Computed values

Within r2SCAN, Sc₁₆O₂₁ in P-1, #2 (no spin) is found to have a crystal density of 3.68 g/cc and a cohesive energy of the solid of 6.96 eV per atom. CuRhZr₄ in I422, #97 was studied in r2SCAN, where its crystal density equals 7.62 g/cc, its formation energy with respect to competing phases equals -6 meV per atom, its cohesive energy of the solid equals 5.71 eV per atom and its density of states at the Fermi level equals 1.07 per eV per atom. RhZrGe in P-62m, #189 was studied in r2SCAN, where its crystal density equals 8.88 g/cc, its formation energy with respect to competing phases equals 18 meV per atom, its cohesive energy of the solid equals 5.99 eV per atom and its density of states at the Fermi level equals 0.67 per eV per atom. Within r2SCAN, Ga₃Ir₂Ti₃Li in P-62m, #189 is found to have a crystal density of 9.27 g/cc, a formation energy with respect to competing phases of 42 meV per atom, a cohesive energy of the solid of 4.94 eV per atom and a density of states at the Fermi level of 0.35 per eV per atom. ZrCl4 in C2/m was studied in r²SCAN+D4, where its crystal density equals 2.94 g/cc. Experiment gives ZrCl4 (P2/c) a density of 2.8 g/cm³ (298 K). Within r2SCAN, TcLuSrH₆ in P6₃mc, #186 is found to have a crystal density of 6.57 g/cc, a formation energy with respect to competing phases of 15 meV per atom and a cohesive energy of the solid of 3.51 eV per atom. LiCaSi in P-6m2 was studied in r²SCAN+rVV10, where its crystal density equals 2.00 g/cc, its formation energy with respect to competing phases equals 98 meV per atom, its cohesive energy of the solid equals 3.25 eV per atom and its density of states at the Fermi level equals 0.19 per eV per atom. MnMo₄W₃ in Im-3m, #229 was studied in r2SCAN, where its crystal density equals 13.29 g/cc, its formation energy with respect to competing phases equals 51 meV per atom, its cohesive energy of the solid equals 6.16 eV per atom and its density of states at the Fermi level equals 0.51 per eV per atom.